- B$_4$YZr (P6/mmm), (10-12) facet: r²SCAN work function 3.5 eV